First-principles data

formula, space group, case, method, net spin moment of the cell [μB], largest spin moment on one atom [μB]
Al3GaO6, Cm, "Zn substituting for Ga, 1 in 4", DFT (r2SCAN), 1, 0.113